With rev-vdW-DF2, we obtain for SiH2Br2(ads) on Mo(321) (remark: some starts fell apart, so it may be short-lived) a minimum adsorbate–surface Br–Mo distance of 2.75 Å, a longest Br-Si bond length in the adsorbate of 2.29 Å and a longest Si-H bond length in the adsorbate of 1.50 Å.